Calculated properties

Q: What does r²SCAN give for an added K atom in a-TeO2 (charge +1, mean over cells' lowest sites) (remark: this method missed its lab check; a learned potential made the glass)?
A: The distance between K and the closest atom is 2.47 Å.